Computed values

According to r²SCAN on HSE06 geometries, Mn on the Si site (Mn_{Si}) in zinc-blende Si0.5Ge0.5 (an ordered alloy, charge +1, spin 1, about Td symmetry, nucleus: Ge with 3 Si at 2.39 Å and 1 Mn at 2.51 Å, 2.51 Å from the atom with the most spin, mean of 4 alike) (remark: may be spin-contaminated) has a net spin on the atom (in its Voronoi cell) of -0.174 electrons.
According to DD-PBE0 on HSE06 geometries, the N–W complex (N_{O}–W_{Hf}) in ordered Hf0.5Zr0.5O2 [Pc] (polar orthorhombic phase, Hf and Zr in alternate (001) planes, charge 0, spin 1/2, on the O site with 2 Hf and 1 Zr at a mean 2.11 Å, about C1 symmetry, nucleus: Zr with 7 O at 2.04 to 2.28 Å, 3.4 Å from the atom with the most spin) has a net spin on the atom (in its Voronoi cell) of 0.008 electrons.
At the r²SCAN on HSE06 geometries level, Re on Ti's site in tetragonal SrTiO3 [I4/mcm] (charge +1, spin 1, about C1 symmetry, nucleus: Re with 6 O at 1.91 to 2.00 Å, part of the defect and with the most spin) (remark: some of the distortion may be the host's own) shows a net spin on the atom (in its Voronoi cell) of 1.194 electrons.
At the PBEsol on HSE06 geometries level, Ti on La's site in hexagonal La2O3 [P-3m1] (charge +2, spin 1/2, about Cs symmetry, nucleus: Ti with 4 O at 1.82 to 1.84 Å, part of the defect, 3.32 Å from the atom with the most spin) shows a net spin on the atom (in its Voronoi cell) of -0.005 electrons.
According to PBEsol on HSE06 geometries, the In–S complex (In_{Ge}–S_{Ge}) in Ge (at the measured lattice, charge 0, spin 1/2, about C3v symmetry, nucleus: Ge with 4 Ge at 2.45 Å, 7.93 Å from the atom with the most spin, mean of 6 alike) (remark: the cell is far too small for this state; sensitive to the k-mesh) has a net spin on the atom (in its Voronoi cell) of 0.009 electrons.
At the PBEsol on HSE06 geometries level, Al on Si's site next to Y on Hf's site in HfSiO4 [I41/amd] (charge -1, spin 1/2, about Cs symmetry, nucleus: Si with 4 O at 1.62 to 1.63 Å, 3.49 Å from the atom with the most spin, mean of 2 alike) shows a net spin on the atom (in its Voronoi cell) of 0.000 electrons.
At the r²SCAN on HSE06 geometries level, the Lu–Nb complex (Lu_{Hf}–Nb_{Hf}) in m-HfO2 (charge -1, spin 1/2, about C1 symmetry, nucleus: Hf with 7 O at 2.01 to 2.27 Å, 3.4 Å from the atom with the most spin) shows a net spin on the atom (in its Voronoi cell) of 0.008 electrons.
At the r²SCAN on HSE06 geometries level, Pd on Sn's site in rutile SnO2 [P42/mnm] (charge +1, spin 1/2, about C2v symmetry, nucleus: Pd with 6 O at 1.95 to 2.00 Å, part of the defect, 1.95 Å from the atom with the most spin) shows a net spin on the atom (in its Voronoi cell) of 0.249 electrons.